DFT-PBEsol predicts that the (110) surface of Ti2Ni2AlBi (space group I-42d) (8.3 Å film) has a mean distance to the nearest neighbour of 2.400 Å, a distance between the film's outermost nuclei of 6.957 Å and a shortest distance between two atoms of 2.334 Å.

DFT-r2SCAN predicts that the (100) surface of TaNbSn (space group I4mm) (5.3 Å film) has a mean distance to the nearest neighbour of 2.789 Å, a distance between the film's outermost nuclei of 3.904 Å and a shortest distance between two atoms of 2.712 Å.

DFT-r2SCAN predicts that the (0 1 0) surface plane of orthorhombic Ru2Si (space group Pnma, orthorhombic) (8.0 Å thin film) has a mean distance to the nearest neighbour of 2.408 Å, a distance between the film's outermost nuclei of 6.037 Å and a shortest distance between two atoms of 2.373 Å.

DFT-r2SCAN predicts that the (1 1 0) surface plane of orthorhombic GaAsO4 (gallium arsenate) (space group C2221, orthorhombic) (5.0 Å thin film) has a mean distance to the nearest neighbour of 1.715 Å, a distance between the film's outermost nuclei of 2.423 Å and a shortest distance between two atoms of 1.680 Å.

DFT-r2SCAN gives the (110) surface of MoRhPt (space group I4mm) (7.7 Å film) a mean distance to the nearest neighbour of 2.604 Å, a distance between the film's outermost nuclei of 5.767 Å and a shortest distance between two atoms of 2.546 Å.

DFT-PBEsol predicts that a (110) film of MgY2Au (about 8 Å thick, with Pd for the outermost Au) has a mean distance to the nearest neighbour of 2.995 Å, a height between the outermost atoms of 5.175 Å and a distance from a replaced site to the nearest atom of the rest of the film of 2.833 Å.

DFT-r2SCAN predicts that the (1 1 1) surface plane of cubic VRu3 (space group Pm-3m, cubic) (13.0 Å thin film) has a mean distance to the nearest neighbour of 2.534 Å, a distance between the film's outermost nuclei of 10.80 Å and a shortest distance between two atoms of 2.481 Å.

DFT-r2SCAN gives the (110) surface of Sc4Ru3Si (space group P4/mmm) (9.1 Å film) a mean distance to the nearest neighbour of 2.684 Å, a distance between the film's outermost nuclei of 7.500 Å and a shortest distance between two atoms of 2.589 Å.